Simulation summary

| Formula | System | Method | Remark | Log10 of the rate of crossing the barrier in s⁻¹ (from the gas at 1 Torr, per free site, 150 °C) | Log10 of the rate of crossing the barrier in s⁻¹ (from the gas at 1 Torr, per free site, 250 °C) | Log10 of the rate of crossing the barrier in s⁻¹ (from the gas at 1 Torr, per free site, 350 °C) |
|---|---|---|---|---|---|---|
| amorphous SiO2 with 1.4 free OH per nm² | ligand transfer O* + CF4 → O-CF3* + F*, which hands F to a top Si atom (originally bonded to 4 O), 1.45 nm² cell | transition-state theory on RPBE//r2SCAN+rVV10 | not checked against measurements; a lower path may exist; one patch of a glass that a learned potential made; the site is in a strained three-membered ring; the surface is metastable, as it has a lower form | -38.4 | -30.7 | -25.5 |